Simulation summary

The band of the antisymmetric C-H stretch of CH3 bonded to C (the lower in wavenumber of 2 such; 2 modes per cell) at the reacting site after the step O-H* + Hf(MeCp)2Me(OMe) → O-Hf(MeCp)2(OMe)* + CH4 on α-cristobalite SiO₂(101) with a single-silanol density of 4.9 nm⁻² (1.6 nm² cell) was studied in PBEsol (remark: such values missed their lab check in r2SCAN+rVV10; the product may have lower forms), where its intensity-weighted band centre (harmonic) equals 3020 1/cm.

A gain peak (mostly the antisymmetric C-H stretch of CH3 bonded to Si) in the infrared difference spectrum (after less before, reacting groups only, field normal to the surface, 20 cm-1 line width) of the step SiH3CH3(g) → SiH2CH3* + H* (at the two atoms of one dimer (bare Ge and bare Ge)) on otherwise H-covered Si(001)-2×1 (2.4 nm² cell) was studied in r2SCAN+rVV10 (remark: the product may have lower forms), where its harmonic normal-mode frequency equals 3098 1/cm.